Computed values

scheelite-type SrMoO4 by HSE06@PBE → calculated E_gap 5.53 eV
MgCu2-type ZrV2, hafnium-for-zirconium substitution, 1 in every 8 substituted by DFT (r2SCAN) → energy of substitution -0.09 eV
TiNiSi4 [R-3m], neutral silicon-on-titanium antisite defect, 24-atom simulation cell by DFT-PBEsol → average displacement of first-nearest-neighbor atoms away from the defect site -0.014 Å, maximum host-atom displacement Δr_max 0.053 Å
MoSi2-type Au2Al(001) [I4/mmm], 17.5 Å thick by DFT (r2SCAN) → mean density of states in a window of roughly ±0.2 eV centred on E_F 0.244 states/eV per atom
RuNi [R-3m] by DFT (r2SCAN) → lattice constant a 2.601 Å, cell parameter along the c axis 12.50 Å
Na3BN2 [P2_1/c], neutral vacancy on the sodium sublattice (4-fold site), 24-atom simulation cell by WC → total spin magnetic moment of the cell 1 Bohr magnetons, maximum local spin moment 0.163 Bohr magnetons
RhCuAl4 [I422] by DFT-PBE → lattice constant a 6.030 Å, cell parameter along the c axis 5.053 Å
Sn6Ge3PbSi2(100) [C2], 13.3 Å thick by RPBE → mean density of states in a window of roughly ±0.2 eV centred on E_F 0.204 states/eV per atom
Pb3Hf3N8 [Imm2], sulfur-for-nitrogen substitution (site 4 of 4), 1 in every 16 substituted by DFT-PBE → energy of substitution -1.01 eV
In4AlGaP2As4 [P1] by DFT (r2SCAN) → formation energy per atom -0.44 eV atom⁻¹
Li2GeSeS2 [Cc] by DFT-PBE → calculated density 2.890 g cm⁻³, mean nearest-neighbour (NN) spacing 2.311 Å, lattice constant a 6.729 Å, unit-cell parameter b 12.32 Å, cell parameter along the c axis 6.558 Å, β (conventional cell) 104.0 °
O3-NaScO2, lead-for-scandium substitution, 1 in every 7 substituted by DFT-PBEsol → lattice constant a 3.191 Å, cell parameter along the c axis 16.34 Å, average nearest-neighbor distance at the 6-coordinate dopant site 2.321 Å, relative change in volume per atom 3.614 %